Simulation summary

tetragonal C$_5$HfZr$_4$ (space group #139), (110)-oriented surface, 9.3 Å thick film
functional: HISS
vacuum work function: 4.14 eV

RuTi, (110) thin film, approximately 9 Å thick, with Ta on the outermost Ti sites
functional: WC
vacuum work function: 4.76 eV

C$_4$VWZr$_2$, (11-20) thin film, approximately 8 Å thick, with Nb on the outermost Zr sites
functional: r2SCAN
remark: doubtful: the cells may differ in a second way, such as a distortion that only some of them made, so their differences needn't come from the stated change
vacuum work function: 3.91 eV

tetragonal Mg$_2$TiZr (space group #99), (110)-oriented surface, 8.4 Å thick film
functional: r²SCAN+D3(BJ)
vacuum work function: 3.54 eV

Co3PdNi (space group R3m), (11-20) surface, 7.6 Å film
functional: r2SCAN
vacuum work function: 4.41 eV

tetragonal Ag$_2$Al$_2$Co (space group #107), (100)-oriented surface, 11.8 Å thick film
functional: r²SCAN+rVV10
vacuum work function: 4.27 eV

tetragonal Au$_2$Cu$_3$ (space group #139), (110)-oriented surface, 8.6 Å thick film
functional: PBEsol
vacuum work function: 5.04 eV

tetragonal C$_4$Ta$_2$TiW (space group #119), (100)-oriented surface, 11.0 Å thick film
functional: PBEsol
remark: doubtful
vacuum work function: 3.80 eV

CoNi$_3$Pt$_3$, (010) thin film, with a thickness of about 7 Å, orientation given in the ordered crystal's own axes
functional: HSE06
vacuum work function: 4.87 eV

orthorhombic CaInMg (space group #62), (001)-oriented surface, 8.7 Å thick film
functional: r2SCAN
vacuum work function: 3.15 eV

orthorhombic Ru$_5$V$_7$ (space group #65), (010)-oriented surface, 12.6 Å thick film
functional: r2SCAN
vacuum work function: 4.76 eV

tetragonal ScSiZr (space group #129), (100)-oriented surface, 4.0 Å thick film
functional: SOGGA
vacuum work function: 3.08 eV